First-principles data

| crystal | symmetry | functional | remark | surface formation energy [J/m2] |
|---|---|---|---|---|
| Al2CS (112) | I-42d, no. 122 | r2SCAN meta-GGA | may be polar | 2.19 |